DFT results

Compound; Symmetry; Case; Method; Remark; Ionization energy [eV]
Ga4O12Zr3 (10-1) surface; C2/m; -; r2SCAN; -; 7.06
YAgO2; R-3m; (01-12) surface; r2SCAN; -; 5.19
KSbTe2; Fd-3m; (100) surface; r2SCAN; -; 4.43
orthorhombic MgN2Sn (120) surface; -; -; r2SCAN; -; 4.67
LiMgN4ScW (010) surface; Pc; -; r2SCAN; -; 4.81
In18O19 (310) surface; Imm2; -; r2SCAN; -; 5.54
ErNaO2 (10-14) surface; R-3m; -; r2SCAN; 4f levels left out; 4.67
Cd2Sb2Sr (001) surface; Pnma; -; r²SCAN+rVV10; -; 4.58
ilmenite-type O3SnTi (0001) surface; R-3; -; r2SCAN; -; 5.09
Hg3Mo8Se16 (0001) surface; R-3m; -; r²SCAN+rVV10; -; 5.37
GeSSeSn (001) surface; P2_1/m; -; r²SCAN+rVV10; -; 4.95
calcite (CCaO3); -; (10-14) surface; r2SCAN; -; 6.19
Ba3Ir2O9 (0001) surface; P6_3/mmc; -; r2SCAN; -; 4.81
CoFe2Se2Te (001) surface; Pmmn; -; r2SCAN; -; 4.96
Sn4Sb; P-3m1; (0001) surface; r2SCAN; -; 4.78
Bi3S6Si (110) surface; Cmc2_1; -; r²SCAN+rVV10; -; 5.40